Calculations on NbPdAs₈ (niobium palladium arsenide) in P-31c, #163 with r2SCAN+rVV10 yield a volume of 19.1 Å³ per atom.
Calculations on Ca4Y7Bi4NbS8 in P3m1 with DFT-r2SCAN yield a calculated band gap of 0.00 eV.
With DFT-r2SCAN, we obtain for CoNi₂ intermetallic in P6₃/mmc, #194 an energy of formation of 0.01 eV per atom.
Calculations on Zn3TeSe2 in P3m1 with DFT-r2SCAN yield a shear modulus of 27 GPa and a Young's modulus of 71 GPa.
Calculations on CsGaTe2 in I4/mcm with an optimally tuned hybrid (PBE-based, with a spin-orbit correction) yield a calculated excess of the least direct gap over the band gap, by the optimally tuned hybrid of 0.75 eV.
Calculations on Zr₁₂Au₄C₉Sb₆ in P-31m, #162 with DFT-r2SCAN yield a density of 8.05 g/cm³, an energy above competing phases of 86 meV/atom, a cohesive energy of 6.04 eV/atom and a states at Fermi level of 0.20 per eV per atom.
Calculations on Sc₆AsS₅ in C2/m, #12 with DFT-r2SCAN yield a calculated band gap of 0.00 eV.
Calculations on the (01-1) surface of Cs4Bi2O5 in P-1 with r2SCAN+rVV10 yield an ionization potential of 3.33 eV.
With DFT-HSE06, we obtain for BaSb₂Te₄ in P6₃mc, #186 a calculated least direct gap of 0.83 eV and a calculated band gap with spin-orbit coupling of 0.56 eV.
Calculations on Ca₃Pt₂ intermetallic in C2/m, #12 with DFT-r2SCAN yield a density of 6.63 g/cm³, an energy above competing phases of 39 meV/atom, a cohesive energy of 4.39 eV/atom and a states at Fermi level of 0.40 per eV per atom.
Calculations on CsSc3O2N2 in P21/m with r2SCAN+rVV10 yield a bulk modulus of 49 GPa.
With DFT-r2SCAN, we obtain for CoScO₃ (cobalt scandium oxide) in Ibca, #73 a volume of 11.0 Å³ per atom.